Simulation summary

AlF3 (11−20) (rhombohedral trifluoride type) covered by TiN (001); r2SCAN+rVV10 (remark: this method failed a lab check: a work of adhesion's change between two substrates); interfacial cleavage energy: 0.520 J m-2; adhesion energy Wad (capped at twice the metal's surface energy): 0.523 J m-2; wetting angle: 135 degrees